- ZrNi4Zn (F-43m), neutral Zr vacancy, 24-atom cell: LAK average DOS within approximately ±0.4 eV of the Fermi level 0.685 states/eV per atom
- tetragonal LaC2 (I4/mmm), B(C), on 1 of 16 sublattice sites: rVV10 average DOS within approximately ±0.4 eV of the Fermi level 0.333 states/eV per atom
- Pt2GeSi (P21/m): DFT (PBE) average DOS within approximately ±0.4 eV of the Fermi level 0.281 states/eV per atom
- fluorite-type CoSi2 (Fm-3m), Ga substituting for Si, 1 in 16: DFT (PBE) average DOS within approximately ±0.4 eV of the Fermi level 0.406 states/eV per atom
- tin silicide (Sn2Si3) (Cm), O(i)[0], simulation box of 30 atoms: DFT (PBE) average DOS within approximately ±0.4 eV of the Fermi level 0.177 states/eV per atom
- Li3Mg3Hg2 intermetallic (P-6m2), Cu(Hg) (site 2 of 2), on 1 of 6 sublattice sites: rSCAN (remark: doubtful) average DOS within approximately ±0.4 eV of the Fermi level 0.322 states/eV per atom
- GeSi4C (P3m1), Vac(C)[0], simulation box of 24 atoms: DFT-LDA (remark: doubtful) average DOS within approximately ±0.4 eV of the Fermi level 0.188 states/eV per atom
- Si4Sn3Ge (P-43m), Sb substituting for Sn, 16.7% Sb: DFT (PBEsol) average DOS within approximately ±0.4 eV of the Fermi level 0.252 states/eV per atom
- HfWO4 (P4/mmm): DFT (PBEsol) average DOS within approximately ±0.4 eV of the Fermi level 0.613 states/eV per atom
- Heusler Co2MnGa (Fm-3m), Ti(Mn), on 1 of 8 sublattice sites: r2SCAN meta-GGA average DOS within approximately ±0.4 eV of the Fermi level 0.606 states/eV per atom, spin polarization near the Fermi level 17.93 %, net spin magnetic moment per cell 31.82 μB, maximum spin magnetic moment on a single atom 3.020 μB
- CoPtNi2Si4 (Pm), Ga substituting for Si (site 2 of 4), 25% Ga: DFT-LDA average DOS within approximately ±0.4 eV of the Fermi level 0.373 states/eV per atom
- LiPt7 intermetallic (Fm-3m), Ni(Pt) (next to 2 Li and 10 Pt), on 1 of 28 sublattice sites: DFT (PBEsol) average DOS within approximately ±0.4 eV of the Fermi level 0.992 states/eV per atom